With DFT-PBEsol, we obtain for the fcc Rh(111) / 4 atomic planes of hcp Re(0001) / fcc Rh(111) junction (listed from the bottom up, strained by up to 1.7%, close-packed rows parallel, the two leads aligned) (remark: the same calculation in r2SCAN missed its lab check; an idealized interface; a lower structure may exist) a work of adhesion between the Re and the upper Rh of 6.04 J/m2.
Calculations on the coincidence interface of tetragonal MoSi2(110) with Ta-terminated WC-type TaN(0001) (matched at 4:9 surface cells, rotated by 0.1°, TaN strained by 2.8% and 2.5%) with DFT-PBEsol (remark: the same calculation in r2SCAN missed its lab check; an idealized interface) yield a work of adhesion of the interface of 4.80 J/m2.
With RPBE, we obtain for the coincidence interface of Si-terminated NiSi2(111) with Ti-terminated TiN(111) (matched at 7:12 surface cells, rotated by 10.9°, TiN strained by -2.8% and -2.8%) (remark: the same calculation in r2SCAN missed its lab check; an idealized interface) a work of adhesion of the interface of 2.96 J/m2.
Calculations on the hcp Ru(0001) / one sheet of graphene / fcc Rh(111) junction (listed from the bottom up, matched at 13:16:13 surface cells, strained by up to 0.8%, each crystal's close-packed rows turned from the last one's by 14° then 14°, taking the sheet's zigzag rows) with r2SCAN+rVV10 (remark: the same calculation in r2SCAN missed its lab check; an idealized interface; a layer is distorted or partly rebuilt; it has moments that may be an artifact) yield a work of adhesion (between the lower Ru and the graphene) of 1.47 J/m² and a work of adhesion (between the graphene and the upper Rh) of 1.35 J/m².
With DFT (r2SCAN), we obtain for the fcc Rh(001) / 4 atomic planes of rock-salt TiN(001) / fcc Rh(001) junction (listed from the bottom up, matched at 5:4:5 surface cells, strained by up to 0.3%, each crystal's close-packed rows turned from the last one's by 27° then 27°) (remark: this method missed its lab check; an idealized interface; it has moments that may be an artifact) an interface work of adhesion, TiN/top Rh of 2.29 J/m2.
Calculations on the hcp Ru(0001) / Zr-terminated CuAl2-type Zr2Si(110) junction (listed from the bottom up, matched at 4:1 surface cells, strained by up to 1%, each crystal's close-packed rows turned from the last one's by 27°) with DFT (r2SCAN) (remark: this method missed its lab check; an idealized interface) yield a Wad (Zr2Si on Ru) of 4.20 J/m2.
Calculations on the L12 Al3Sc(111) / 11 atomic planes of N-terminated rock-salt TiN(111) / L12 Al3Sc(111) junction (listed from the bottom up, matched at 1:4:1 surface cells, strained by up to 2.3%, close-packed rows parallel, the two leads aligned) with RPBE (remark: the same calculation in r2SCAN missed its lab check; an idealized interface) yield a W_adh of the upper Al3Sc on TiN of 3.64 J/m2.
With DFT-PBEsol, we obtain for the bcc W(110) / 3 atomic planes of Ta-terminated rock-salt TaN(111) / fcc Cu(111) junction (listed from the bottom up, matched at 10:9:12 surface cells, strained by up to 4.1%, each crystal's close-packed rows turned from the last one's by 0° then 29°) (remark: the same calculation in r2SCAN missed its lab check; an idealized interface) an adhesion work at the interface of the bottom W with TaN of 6.59 J/m2 and an interface work of adhesion, TaN/top Cu of 4.15 J/m2.